Calculated properties

[the RPA on a reaction (on r2SCAN's orbitals, with some energies from r2SCAN)] Hf2Zr2Os2PdPtSb4 in Pmm2, orthorhombic, reaction: uptake_O2 (remark: from its rivals): RPA energy release (−ΔE) for the O2 uptake reaction = 9.76 eV per molecule
[the RPA on a reaction (on r2SCAN's orbitals, with some energies from r2SCAN)] Ta6Nb4O7 in P4/mmm, tetragonal, reaction: uptake_O2 (remark: from its rivals): RPA energy release (−ΔE) for the O2 uptake reaction = 8.49 eV per molecule